We ran DFT-PBEsol on the band of the O-H stretch of hydrogen-bonded OH bonded to Si (the higher in wavenumber of 2 such; one mode per cell) at the reacting site after the step O-H* + Si(nPr)(OMe)3 → O-Si(OMe)3* + C3H8 on OH-terminated amorphous SiO2 (4.1 OH nm⁻²) (1.5 nm² cell) (remark: such values missed their lab check in r2SCAN+rVV10; one small patch, and a learned potential made the glass; the product may have lower forms) and found that its harmonic normal-mode frequency is 3204 cm^-1.